vacancy-ordered double perovskite cesium hexachlorostannate (Fm-3m), +0.5% equibiaxial strain in (001) | LDA | mean electron effective mass 0.55 m_e
B₂NP (Amm2) | PBE+D3(BJ) (remark: doubtful: the gap is so narrow that the bands may be inverted) | mean electron effective mass 0.59 m_e
hexagonal zinc selenide | MS2 | mean electron effective mass 0.12 m_e; vs expt.: ZnSe (phase not stated): electron mass 0.16 m_e (4.2 K, photoluminescence)
HfSiO4 (I41/amd), at 12 GPa | GLLB-SC (remark: doubtful) | mean electron effective mass 1.92 m_e
zinc-blende aluminum arsenide, 2 GPa | GGA-PBEsol | mean electron effective mass 0.30 m_e; vs expt.: AlAs (F-43m) at ambient pressure: electron mass 0.71 m_e (low temperature)
cubic boron arsenide, -3% equibiaxial strain in (001) | GGA-PBEsol | mean electron effective mass 0.29 m_e
boron nitride (BN) (F-43m), uniaxial [110] strain of +2.4%, laterally clamped | LDA | mean electron effective mass 0.39 m_e
chalcopyrite GaAlN₂ | LDA | mean electron effective mass 0.25 m_e